We ran PET-OMAD-S (machine-learned potential) on Ga5P4Sb in I-4m2 and found that its bulk modulus is 71 GPa.